{"compound": "YHfTi2N4", "space_group": "P2/m", "method": "DFT-r2SCAN", "mean distance between the yttrium site and the 6 closest atoms [Å]": 2.330}
{"compound": "YAlTa₂O₈", "space_group": "No. 3", "method": "DFT-PBEsol", "mean distance between the yttrium site and the 6 closest atoms [Å]": 2.215}